formula; symmetry; theory; average volume per atom [Å^3/atom]
Pt2 Rh1 Ta3; P4/mmm; PBEsol; 16
La4 S5 Se3; P1; r2SCAN; 24
C4 Mo1 Ti4; I4/m; PBEsol; 11
Ag1 Li2 P1 Se4; I-42m; HSE06; 23
Al1 In1 Pd1 Pt5; Immm; r2SCAN; 15
Cu2 I4 Zn1; I-42m; r2SCAN+D3(BJ)-ATM; 31
Cd2 Mg2 S3 Se1; Cm; r2SCAN; 25
Cd1 Ge1 Hg1 P4 Si1; I-4; HSE06; 22